Simulation summary

Crystal, Space group, System, Functional, Remark, Result
rhombohedral BeZnTe2, R3m, "+4.5% (0001) biaxial strain, out-of-plane dimension fixed", DD-PBE0, -, calculated smallest direct gap 2.303 eV
monoclinic Cs2CaCd2S4, C2/m, uniaxial [100] strain of +1.2%, r2SCAN, -, volume 29 Å³/atom
rhombohedral InGa3P3Sb, R3m, -, HISS, -, volume 23 Å³/atom
Sc4SSe5, C2/m, -, PET-MAD-S 1.6 (machine-learned potential), -, bulk modulus 49 GPa
orthorhombic MgHg3O4, Pmmm, -, MACE-MPA-0 (machine-learned potential), doubtful: it relaxed to a cell whose proportions differ from the given one's by over 8%, bulk modulus 77 GPa
tetragonal TiSiO4, I-4m2, -, MS2, doubtful, hole mass (harmonic mean over directions) 3.726 m_e
BaZn4Si3, P4/mmm, -, PBEsol, -, lowest optical phonon at the zone centre (negative if imaginary) 52.35 cm⁻¹; resistivity from phonons at 300 K (in the basal plane) 23.15 μΩ cm; resistivity from phonons at 300 K (along c) 30.03 μΩ cm; electron-phonon coupling constant λ 0.333; electrons' mean free path at 300 K 10.23 nm
hexagonal KBaSb, P63/mmc, -, PBEsol, -, shear modulus (Hill average) 14.46 GPa; Young's modulus (Hill average) 36.36 GPa; elastic constant C11 45.63 GPa; elastic constant C12 24.78 GPa; elastic constant C13 9.25 GPa
Ni7Al, I4/mmm, -0.75% biaxial strain in the (100) plane, HSE06, doubtful, "energy relative to the unstrained cell -0.528 meV/atom; mean in-plane stress, positive in tension -2.526 GPa"
orthorhombic Ni6SbAs, Cmmm, -, PET-OMat-S (machine-learned potential), -, bulk modulus 167 GPa
rhombohedral Ti3C, R-3c, -, SevenNet-0 (machine-learned potential), -, formation energy -0.6 eV/atom
orthorhombic PNbO4, Cmcm, -, PBEsol, -, calculated band gap 1.9 eV
In5PAs2Sb2, Imm2, -, mBEEF, -, calculated band gap 0.0 eV
tetragonal MgCdZn2S4, P-42m, -, r2SCAN, -, lowest optical phonon at the zone centre (negative if imaginary) 70.88 cm⁻¹; mean lattice thermal conductivity at 300 K 11.11 W/(m K); lattice thermal conductivity across the c axis at 300 K 11.49 W/(m K); lattice thermal conductivity along the c axis at 300 K 10.35 W/(m K); mean lattice thermal conductivity at 300 K with a single isotope of each element 11.62 W/(m K)
rhombohedral Cd5Mn3Se4Te4, R3m, -, PBEsol, not the ground state, magnetic moment 0.9 μB/atom
Nb2Ni, Fmmm, -, HSE06, -, bulk modulus 195 GPa